crystal & functional & remark & ΔE(O*) [eV] \\
\hline
Ru3Os layer on the (0001) face of osmium held at 50 °C and 1000 Pa & VASP (RPBE) & counted from water less hydrogen & -0.15 \\
Os3Pt layer on the (0001) face of osmium held at 300 °C and 100 Pa & our DFT code (PBE) & counted from water less hydrogen & -0.23 \\
Pt on Os(0001) at 10000 Pa and 160 °C & VASP (RPBE) & counted from water less hydrogen & 1.87 \\
Os on Ru(0001) at 100 Pa and 200 °C & our DFT code (PBE) & counted from water less hydrogen & -0.12 \\
(111) surface of platinum strained by +2% and held at 270 °C under a pressure of 10000 Pa & RPBE & counted from water less hydrogen & 1.34 \\
−1%-strained Cu/Ru(0001) surface at 10 Pa and 70 °C & VASP (RPBE) & counted from water less hydrogen & 0.81 \\
Pt/Ir/Ru(0001) at −1.5% strain, 75 °C, 100 Pa & RPBE & counted from water less hydrogen & 2.29 \\
−0.3%-strained Rh/Ir(111) surface at 100 Pa and 110 °C & RPBE & counted from water less hydrogen & 0.69 \\
Cu on Ni(111) at 100 Pa and 250 °C & our DFT code (PBE) & counted from water less hydrogen & 1.05 \\
Au3Pd/Pd/Au(111), 400 °C, 10000 Pa & VASP (RPBE) & counted from water less hydrogen & 2.04 \\
Os3Au on Os(0001) at a strain of −1.5%, a temperature of 62 °C and a pressure of 10000 Pa & RPBE & counted from water less hydrogen & -0.14 \\
Os(0001), 400 °C, 10000 Pa & our DFT code (PBE) & counted from water less hydrogen & -0.06 \\
Ir3Au on Ru(0001) at a strain of −1%, a temperature of 130 °C and a pressure of 10000 Pa & RPBE & counted from water less hydrogen & 0.81 \\
Pt overlayer on Co/Ru(0001) (+1.5% applied strain, 25 °C, 1 Pa) & RPBE & counted from water less hydrogen & 2.30 \\
Os3Sn on Os(0001) at a strain of +1%, a temperature of 25 °C and a pressure of 1000 Pa & our DFT code (PBE) & counted from water less hydrogen & -0.01 \\
Ag(111) (T = 25 °C, p = 1 Pa) & our DFT code (PBE) & counted from water less hydrogen & 2.21 \\
Rh(111) (T = 85 °C, p = 100 Pa) & RPBE & counted from water less hydrogen & 0.67 \\
Pt on Ru(0001) at 10000 Pa and 300 °C & RPBE & counted from water less hydrogen & 2.26 \\
Cu3Pt on Cu(111) at a strain of +2%, a temperature of 400 °C and a pressure of 100 Pa & VASP (RPBE) & counted from water less hydrogen & 1.45 \\
Pt on Ir(111) at 1000 Pa and 170 °C & our DFT code (PBE) & counted from water less hydrogen & 1.79 \\
(111) surface of copper strained by +1.5% and held at 400 °C under a pressure of 100 Pa & RPBE & counted from water less hydrogen & 0.97 \\
Ir(111) (T = 300 °C, p = 100 Pa) & our DFT code (PBE) & counted from water less hydrogen & 0.98 \\
+0.5%-strained Pt/Rh(111) surface at 10000 Pa and 180 °C & VASP (RPBE) & counted from water less hydrogen & 1.94 \\
Ru3Sn/Ru(0001), 200 °C, 100 Pa & our DFT code (PBE) & counted from water less hydrogen & 0.16 \\